DFT results

Q: What does r2SCAN+rVV10 give for Pca2_1 ZrO2:(La,Sc) with 3.12% La and 3.12% Sc on the cation sublattice and 1.56% charge-compensating V_O on the O sublattice (zero stress, one Zr30LaScO63 SQS supercell, coherent switching, oxygen moving across the cation planes, Pbcm pathway)?
A: The volume per cation site (at the transition state) is 33.39 Å³ and the calculated band gap (at the transition state) is 3.77 eV.

Q: What does PBEsol on r2SCAN geometries give for dissolved Ga in NbSi2 in P6222 (rich limits set by the pure elements or spontaneous vacancies, ignoring other compounds) (remark: the same calculation in r2SCAN missed its lab check)?
A: The equilibrium activation energy of diffusion by Si vacancies, from its most stable site (Nb-rich) is 2.51 eV and the equilibrium activation energy of diffusion by Si vacancies, from its most stable site (Si-rich) is 3.49 eV.

Task: estimate the rev-vdW-DF2 result for the reaction AlH3(N(CH3)3)* → AlH3* + N(CH3)3* on Al-terminated RuAl(100) precovered with 2.5 Me-amd per nm² (1.61 nm² cell, Me-amd: N,N'-dimethylacetamidinate) (remark: this method missed its lab check on clean surfaces' barriers; only an estimate, as no saddle converged; the clean surface's cell may differ in width).
Answer: energy of the transition state less that on the clean surface, both relative to the gas 0.19 eV

Q: What does LAK on r2SCAN geometries give for an O atom (bonded to 2 Ga and 1 Zn at 1.80 to 2.07 Å) in amorphous Ga-Zn-O with Ga:Zn = 5:1 (pristine, quenched model 4) (remark: such values missed their lab check; a learned potential made the glass)?
A: The quadrupole coupling C_Q of ¹⁷O is -3.78 MHz.

Q: What does HSE06-D3(BJ)//r2SCAN+rVV10 give for the reaction Y-O-H* + InMe3 → Y-O-InMe2* + CH4 (next cycle's ligand exchange; following O-H* + YCp3 → O-Y(C5H5)2* + CpH and then O-Y(C5H5)2* + H2O → O-Y(C5H5)(OH)* + CpH and then O-Y(C5H5)(OH)* + H2O → O-Y(OH)2* + CpH; the grafted Y is bonded to three O and one OH of the surface) on α-cristobalite SiO2(101) surface with 4.9 single silanol groups/nm² (1.63 nm² supercell) (remark: a surface group had already gained or lost an atom, unlike in the equation; the reference surface relaxed to a lower form; the starting fragment isn't quite the equation's)?
A: The lowest unoccupied level of the slab (after the step, with any gaseous product gone, relative to vacuum) is -1.61 eV.

Task: estimate the DFT (r2SCAN) result for a Zn atom (bonded to 4 O; 2.72 Å from the defect) at an O vacancy with one H 3.6 Å away (charge -1; as H on metal; the missing O was bonded to 1 In and 3 Zn; the metals nearest to the vacant site are In at 2.0 Å, Zn at 2.1 Å, In at 2.4 Å, In at 2.6 Å and Zn at 3.1 Å) in amorphous In-Zn-O with In:Zn = 1:1 (remark: not checked against measurements; a learned potential made the glass; it may ionize in a larger cell; metals trap two of the electrons, and in HSE06 such forms are almost never as stable as charge +1; without the cell's charged background, about 0.2 eV higher per unit of positive charge; with the core hole its sign may differ).
Answer: initial-state Zn 1s binding-energy shift (relative to its element's mean in the defect-free film) 0.07 eV and initial-state Zn 1s binding-energy shift (relative to the same atom without the defect) 0.06 eV

Task: estimate the LAK on r2SCAN geometries result for an O atom (bonded to 3 Ga at 1.80 to 1.89 Å) in Ga2O3 (amorphous) (pristine, quenched model 7) (remark: such values missed their lab check; a learned potential made the glass).
Answer: quadrupole coupling C_Q of ¹⁷O 6.31 MHz

Task: estimate the RPBE//rev-vdW-DF2 result for the elementary step SiH3Cl* → SiH2Cl* + H* on CoSi(100) (Co/Si termination, CH2CHCH2 precoverage 3.4 nm⁻²) (surface cell area 1.17 nm²) (remark: the layer rearranges into a higher form than its reference, and a lower one may exist).
Answer: reverse activation barrier from the separately adsorbed products 0.58 eV, energy of the transition state relative to the gas-phase reactant 0.70 eV and energy of the transition state less that on the clean surface, both relative to the gas 1.09 eV

Q: What does PBEsol ΔSCF on HSE06 geometries give for a Si atom (bonded to 1 H at 1.53 Å, 1 O at 1.64 Å and 2 Si at 2.35 to 2.38 Å; 2.2 Å from the defect's centre; 1.0 Å into the Si from the interface) at a regular Si-Si bond with added F (charge 0; spin moment 1 μB; 0.9 Å into the Si from the interface) in a stack of Si4O5N2 on Si(001) (remark: atoms' shifts narrowly missed their lab check; one small model of the interface; the mean of any spin-split line; a bond of the stack has broken; the frozen core made Si's shifts 12% too large in test molecules)?
A: The core-level Si 2p binding-energy shift (relative to the same atom without the defect) is -0.20 eV.

Q: What does r2SCAN+rVV10//rev-vdW-DF2 give for the splitting of surface-bound SiClI into surface-bound SiI and one chlorine adatom on the nickel/silicon-terminated (010) face of NiSi (b the shortest axis, c the longest) (remark: the same calculation in rev-vdW-DF2 missed its lab check)?
A: The activation barrier from the adsorbed reactant is 0.74 eV.

Task: estimate the rev-vdW-DF2//r2SCAN+rVV10 result for the etch step *TiCl + HCl(g) → *TiCl-Cl + H (on 1 O) (HCl splitting its H-Cl bond; once the site has reacted with 1 HCl) on bare TiO2-terminated tetragonal SrTiO3(001) (1.21 nm² surface cell) (remark: not checked against measurements).
Answer: adsorption energy before reaction (negative if bound) -0.81 eV

Task: estimate the r2SCAN+rVV10 + transition-state theory with a kT/h prefactor result for an O vacancy near the interface of amorphous Hf0.5Zr0.5O2 on amorphous SiO2 (5.4 Å into the amorphous SiO2 from interface 1, total charge 0, reaction: Si-Si + H2 → Si-H + H-Si) (remark: one path at one site in one model; the products have a lower arrangement; not checked against measurements).
Answer: log10 of the zero-point-corrected reverse rate per second (at 125 °C) -7.2 and log10 of the zero-point-corrected reverse rate per second (at 400 °C) 1.3

Task: estimate the optB88-vdW//rev-vdW-DF2 result for Al(C2H5)3* → Al(C2H5)2* + C2H5* on Al-terminated Al3Ta(110) with 2.9 N(CH3)2 nm⁻² preadsorbed (surface cell area 1.4 nm²) (remark: the same calculation in rev-vdW-DF2 missed its lab check on clean surfaces' barriers; the layer rearranges into a higher form than its reference, and a lower one may exist; it binds differently on the clean surface; the clean surface's value is doubtful).
Answer: energy of the transition state less that on the clean surface, both relative to the gas 0.74 eV

Q: What does ωB97X-D3(BJ) give for an intermediate of the gas-phase protolysis Co(EtCp)2 + HI → Co(EtCp)I + EtCpH (doublet, whose only reacting bonds are the old Co-C and the new H-C; EtCpH: 1-ethylcyclopentadiene)?
A: The H-C distance (bond that the reaction forms) is 1.13 Å and the H-C Mayer bond order (bond that the reaction forms) is 0.81.

Q: What does r2SCAN+rVV10 give for ZrO2 in the tetragonal P42/nmc structure with Al replacing 6.25% of the cations and H replacing 3.12% of the anions (zero external stress, random alloy modelled by one Zr30Al2O62H2 SQS) (remark: not checked against measurements)?
A: The mean optical permittivity is 5.01.

Task: estimate the r2SCAN+rVV10 result for a vacuum-separated Hf0.5Zr0.5O2 (101) slab containing 8 cation planes and constructed from the nonpolar orthorhombic structure (space group Pbcn) (indexing cell: 4.9 × 5.7 × 5.2 Å, cation order: alternating Hf/Zr planes, H2O coverage: 3 per 41 Å² cell on each face) (remark: this method missed its lab check).
Answer: surface energy (mean of both faces, relative to the crystal and free H2O at 0 K) -0.06 J/m²

Task: estimate the TASK result for V_Ga near the SiO2/Al0.25Ga0.75N interface on the polar faces of Al0.25Ga0.75N (interface 1, metal-polar (0001) surface of Al0.25Ga0.75N adjoining SiO2: site 5.8 Å within Al0.25Ga0.75N, bonded to 4 N) (remark: one site in one model; the defect moves or rebonds away from this site; a broken-symmetry spin state; the same calculation in HSE06 missed its lab check).
Answer: effective correlation energy U (charge +1) 0.93 eV

Q: What does r2SCAN with semicore states give for an O atom (bonded to 3 Ga at 1.84 to 2.04 Å) in amorphous In-Ga-O with In:Ga = 1:2 (pristine, quenched model 8) (remark: such values missed their lab check; a learned potential made the glass)?
A: The quadrupole coupling C_Q of ¹⁷O is 4.14 MHz.

Task: estimate the r2SCAN with semicore states result for an In atom (bonded to 6 O at 2.11 to 2.24 Å) in In-Ga-Zn oxide (amorphous, 3:2:1 metal atomic ratio) (pristine, quenched model 8) (remark: such values missed their lab check, which had only other elements; a learned potential made the glass).
Answer: quadrupole coupling C_Q of ¹¹⁵In -103 MHz

Q: What does HSE06 ΔSCF on r2SCAN+rVV10 geometries give for a Cl atom (bonded to Mo; Cl-Mo 2.54 Å) of intact adsorbed MoO2Cl2 on AlN(10-10), with one NH2 on each top Al and one H on each top N (coverage 1.08 per nm²) (remark: not checked against measurements)?
A: The core-level Cl 2p3/2 binding-energy shift (relative to Cl bonded to Mo in gaseous MoO2Cl2) is -4.55 eV.

Q: What does hybrid DFT (HSE06) give for O_i point defect near the interface of a-Al2O3 on a-In3GaZn2O8 (a-Al2O3, 2.2 Å from interface 1, neighbours 1 Al + 1 In + 1 O at q = +2, 2 Al + 1 In at q = -2) (remark: one site in one model)?
A: The net spin moment (charge state +1) is 1 μB, the length of the O atom's shortest bond, to O (charge state +1) is 1.302 Å, the intrinsic atomic orbital (IAO) charge of the O atom (charge state +1) is -0.22 e and the largest Hirshfeld spin of one atom, on O (charge state +1) is 0.53 μB.

Q: What does r2SCAN ΔSCF on r2SCAN+rVV10 geometries give for a Hf atom (bonded to 4 N, and to 2 Ru of the surface) of intact adsorbed Hf(NEt2)4 on bare Ru(0001) (coverage 0.63 per nm²) (remark: not checked against measurements; less sure for a transition metal in a compound)?
A: The core-level Hf 4f7/2 binding-energy shift (relative to Hf bonded to 4 N in gaseous Hf(NEt2)4, after adding the adsorbate-free surface's work function) is 0.29 eV, the initial-state part of the Hf 4f7/2 shift (relative to Hf bonded to 4 N in gaseous Hf(NEt2)4, after adding the adsorbate-free surface's work function) is 2.52 eV and the final-state (screening) part of the Hf 4f7/2 shift (relative to Hf bonded to 4 N in gaseous Hf(NEt2)4, after adding the adsorbate-free surface's work function) is -2.23 eV.

Task: estimate the hybrid DFT (HSE06) result for an O vacancy with 2 N in place of 2 O beside it near the interface of Al2O3 on GaN(0001) (0.8 Å into the amorphous Al2O3 from interface 1, the Ga face, (0001), of GaN against Al2O3) (remark: one site in one model; involves a charge at which two N have bonded as N2 or its anion; the defect moves or rebonds away from this site).
Answer: net spin moment (charge state +2) 0.00 μB

Q: What does harmonic transition-state theory on RPBE//rev-vdW-DF2 give for H loss from SiH3CH3* to form SiH2CH3* and H* on the Si-terminated (112) facet of tetragonal-phase MoSi2 already carrying 16.9 Si adatoms per nm² (surface cell area 1.24 nm²) (remark: the surface itself rearranges; the layer rearranges into a lower form than its reference; the layer has a lower arrangement that the search missed; counts from the reactant's rearranged layer; the reactant is unbound in this method, so this means little)?
A: The log10 of the forward rate constant in s⁻¹ (200 °C) is 7.3, the log10 of the forward rate constant in s⁻¹ (300 °C) is 8.1 and the log10 of the forward rate constant in s⁻¹ (400 °C) is 8.7.